DFT results

the gas-phase dissociative ionization e⁻ + GaF3(NHMe2) → GaF2(NHMe2)⁺ + F + 2 e⁻; B2GP-PLYP-D3(BJ)//ωB97X-D3(BJ) (remark: not checked against measurements); 0 K thermochemical limit for the reaction 12.47 eV
gas-phase dissociative ionization e⁻ + AlMe(vinyl) → Al(vinyl)⁺ + CH3 + 2 e⁻; r²SCAN-D4//ωB97X-D3(BJ) (remark: not checked against measurements); 0 K thermochemical limit for the reaction 9.58 eV
the gas-phase ion-pair formation e⁻ + Ga(MeCp)Me → GaMe⁺ + MeCp⁻ + e⁻; r²SCAN-D4//ωB97X-D3(BJ) (remark: not checked against measurements); 0 K thermochemical limit for the reaction 7.49 eV
gas-phase dissociative ionization e⁻ + SiHEt → SiEt + H⁺ + 2 e⁻; ωB97M-V//ωB97X-D3(BJ) (remark: not checked against measurements); 0 K thermochemical limit for the reaction 16.71 eV
dissociative electron attachment to gas-phase ZrCl(NH<sub>2</sub>)<sub>2</sub> yielding Zr(NH<sub>2</sub>)<sub>2</sub>⁻ + Cl; CCSD(T)//ωB97X-D3(BJ) (remark: not checked against measurements); 0 K thermochemical limit for the reaction 4.85 eV
gas-phase DEA reaction GaH(OH)<sub>2</sub> + e⁻ → Ga(OH)<sub>2</sub> + H⁻; B2GP-PLYP-D3(BJ)//ωB97X-D3(BJ) (remark: not checked against measurements); 0 K thermochemical limit for the reaction 2.81 eV
appearance of F⁺ from gaseous CoF(OH) under electron impact (co-products: Co(OH) + 2 e⁻); r²SCAN-D4//ωB97X-D3(BJ) (remark: not checked against measurements); 0 K thermochemical limit for the reaction 22.94 eV
the gas-phase ion-pair formation e⁻ + SnMe(vinyl) → Sn(vinyl)⁺ + CH3⁻ + e⁻; ωB97M-V//ωB97X-D3(BJ) (remark: not checked against measurements); 0 K thermochemical limit for the reaction 9.03 eV